Simulation summary

According to PBEsol, fully quasi-harmonic, zinc-blende ZnSe (space group F-43m) has a PBEsol orientation-averaged coefficient of linear thermal expansion α at 300 K in the full quasiharmonic approximation of 7.7 10⁻⁶/K. Experiment gives ZnSe (F-43m) a linear thermal expansion coefficient of 7 10⁻⁶/K (cubic). At the optB86b-vdW level, Ba(BrO3)2 (space group Cm) shows a total magnetic moment per atom of 0.00 μB per atom.